{"compound": "Ag2Te2Se", "space_group": "C2/m", "system": "(001) surface, 17.1 Å film", "method": "HISS", "workfunction [eV]": 5.83}
{"compound": "PtAu(10-10) surface", "space_group": "P6_3/mmc, hexagonal", "system": "d_slab = 14.5 Å", "method": "MVS", "average DOS within approximately ±0.4 eV of the Fermi level [states/eV per atom]": 0.592}